Simulation summary

| compound | system | theory | distance from the Ag atom to its nearest neighbour, Sb (charge 0) [Å] | displacement of the Ag atom from the lattice site (charge 0) [Å] | distance from the Ag atom to its nearest neighbour, Sb (charge -1) [Å] | displacement of the Ag atom from the lattice site (charge -1) [Å] |
|---|---|---|---|---|---|---|
| cubic AlSb | point defect Ag_Al | DFT-HSE06 | 2.69 | 0.03 | 2.67 | 0.00 |